DFT results

Ba3Pt7Ag8 (space group P-62m), (30-32) surface
functional: r²SCAN
WF: 3.9 eV

Ca₂Pd₂Ga(001) (space group Immm)
functional: r²SCAN
WF: 2.2 eV